Formula	Space group	Case	Theory	Remark	Result
tetragonal MgLaZnIn2	I-4m2, tetragonal	neutral Mg-site vacancy (V_Mg), 25-atom supercell, elemental reference states	SOGGA	doubtful: it includes the strain energy of another functional's geometry	formation energy 0.59 eV
rhombohedral Ta2O3	R-3, rhombohedral	-	SevenNet-l3i5+D3(BJ) (machine-learned potential)	-	average volume per atom 13.6 A^3/atom